compound; symmetry; functional; remark; formation energy [eV per atom]; observed
rhombohedral Ca₃Sb₂S₄Te₂; R3̄m; DFT-LDA; doubtful: it includes the strain energy of another functional's geometry; -1.34; -
Sn2Si; Imma; MACE-MPA-0 (machine-learned potential); -; 0.09; -
tetragonal W₅HfTa₂; P4̄m2; GGA-PBEsol; -; -0.02; -
TaAu3; Pmmn; rMS-RPBEl; doubtful: it includes the strain energy of another functional's geometry; -0.09; -
monoclinic AlAg₃Sr₂; Cm; HSE06 hybrid DFT; -; -0.25; -
orthorhombic V₃B₄; Immm; PET-OMAD-S (machine-learned potential); -; -0.88; formation enthalpy = -486.6 kJ/mol, or -0.72047 eV/atom (298 K)
CrIrTe; Cmcm; r2SCAN+D3(BJ); -; -0.17; -
tetragonal Hg₃Mg₃S₄Se₂; P4mm; r2SCAN+SOC; doubtful: it includes the strain energy of another functional's geometry; -0.79; -
tetragonal GaAgBa; P4/nmm; r2SCAN+SOC; -; -0.31; -
monoclinic GaSc₅N₆; Cm; PET-OMAD-S (machine-learned potential); -; -1.51; -
rhombohedral Al₂In₂NSb₃; R3m; GAM; -; 0.49; -
monoclinic copper(II) metaborate (CuB₂O₄); C2/c; HSE06 hybrid DFT; not the ground state; -1.97; -
trigonal ZnRa₂F₆; P3̄m1; r2SCAN+D3(BJ)-ATM; -; -3.64; -
cubic LiKSeO₄; F4̄3m; WC; -; -1.38; -
orthorhombic Ta₂TiGe₂Si₄; C222; AM05; doubtful: it includes the strain energy of another functional's geometry; -0.57; -
tetragonal BiCuSr; I4₁md; PET-OMat-S (machine-learned potential); -; -0.46; -
hexagonal BiAuCa; P6₃mc; DFT-LDA; doubtful: it includes the strain energy of another functional's geometry; -0.77; -
rhombohedral InAl₄As₄Bi; R3m; optB86b-vdW; doubtful: it includes the strain energy of another functional's geometry; -0.27; -
tetragonal In₄PAs₂Sb; P4̄2m; DFT-LDA; -; -0.16; -
GaSb3As4; P-3m1; SevenNet-l3i5 (machine-learned potential); -; 0.10; -
orthorhombic WTiN₂; Pmmn; r2SCAN+rVV10; doubtful: it includes the strain energy of another functional's geometry; -1.21; -
monoclinic AlZn₃Sr₂; Cm; DFT-LDA; -; -0.25; -
trigonal Ag₂Pd₃Mg; P3̄m1; GGA-PBEsol; -; -0.30; -
orthorhombic CdZn₂Pd₆V₃; Cmmm; SevenNet-0 (machine-learned potential); -; -0.31; -